First-principles data

| formula | symmetry | case | method | result |
|---|---|---|---|---|
| dysprosium(III) tungstate | C2/c, #15 | - | r²SCAN | Fröhlich coupling constant α for electrons 4.25; electron-polaron binding energy E_b 263 meV; polaronic electron mass 7.6 m₀; Fröhlich coupling constant α for holes 5.52; mean longitudinal optical phonon energy 58 meV |
| BiCoTi | F-43m, #216 | 300 K | r²SCAN | median mean free path of heat-carrying phonons 89 nm; v_median of heat-carrying phonons 2.2 km s⁻¹; κ-weighted median phonon relaxation time 38 ps |